Computed values

B_Ru substitutional defect in amorphous Ru₄₆W₂₈N₂₆, averaged over sites / r2SCAN (remark: a learned potential made the glass) / Bader charge of B: 0.71 e / atomic volume of B from Bader analysis: 6.3 Å3 / local moment on the B atom: 0 μB / d_min(B–X), X = any neighbouring atom: 1.45 Å